{"formula": "FrMnBr3", "sg": "P63/mmc", "xc": "r2SCAN+U+rVV10 shifted to the HSE06 gap", "ordinary-ray index of refraction at a wavelength of 589 nm": 1.89, "RI at 589 nm (along c)": 1.91}
{"formula": "FeO5Se2", "sg": "C2/c", "xc": "r2SCAN+U shifted to the HSE06 gap", "refractive index along c* at a wavelength of 589 nm": 1.88, "refractive index nb at 589 nm": 2.11, "na(589 nm)": 2.17}